* NbRh2Zn(100) (I4/mmm), d_slab = 4.0 Å: HSE06 E_vac − E_F 4.6 eV
* ordered CdS0.6Se0.2Te0.2(010) (Imm2), d_slab = 4.3 Å: PET-OMat-S+D3(BJ) (machine-learned potential) surface energy γ 0.4 J m-2
* MgY2Sc(110) (P4mm), d_slab = 14.9 Å: SCAN+rVV10 (remark: doubtful: it includes the strain energy of another functional's geometry) surface energy γ 1.1 J m-2
* Cs2TlAs (Amm2): PBEsol computed smallest direct gap 0.298 eV
* HfZr4Zn(110) (P4/mmm), d_slab = 8.9 Å: HSE06 E_vac − E_F 3.9 eV
* RuCo2Ni3Al6 (Pmm2): MACE-MPA-0 (machine-learned potential) formation energy -0.6 eV per atom
* ZrAuIn(10-10) (P-62m), d_slab = 18.7 Å: LDA (remark: doubtful: it includes the strain energy of another functional's geometry) surface energy γ 1.9 J m-2
* MnGaAl (P42/mmc), neutral Mn-on-Al antisite, 24-atom cell, from the pure elements: PBEsol formation energy E_f 1.6 eV
* ordered ScSe0.8S0.2 (Immm), neutral V_Se defect (site 2 of 2), simulation box of 30 atoms: LDA N(E) within ~0.4 eV of E_F 0.649 states/eV per atom
* Ag2Cu3(10-11) (R-3m), d_slab = 9.4 Å: SCAN+rVV10 (remark: doubtful: it includes the strain energy of another functional's geometry) surface energy γ 1.4 J m-2
* CaNi2In2 (C2/m): HSE12s computed electronic band gap 0.0 eV
* NbNi3 (R-3m): PET-OMat-S (machine-learned potential) elastic constant C44 56.33 GPa, ν_H 0.355, longitudinal wave speed c_L in a polycrystal 5.795 km/s, transverse elastic wave velocity in the polycrystal 2.747 km/s, Θ_D (elastic) 397.3 K